r2SCAN+U+rVV10 predicts that CsCdCo₂Br₈ in R-3 has a total magnetic moment per atom of 0.00 μB/atom.